* La5Ge3 (P63/mcm): r²SCAN, from the optical spectrum intraband plasma energy ħω_p 1.77 eV
* Ba4Sn2Bi5 (No. 139): r²SCAN, from the optical spectrum intraband plasma energy ħω_p 4.93 eV